Calculated properties

[PBEsol] B2Nb2SO7 (Cm, No. 8): hole mass (harmonic mean over directions) = 1.274 m_e, energy of mixing from BNbO4 and BNbS4 in the I41/amd structure = 167.4 meV/atom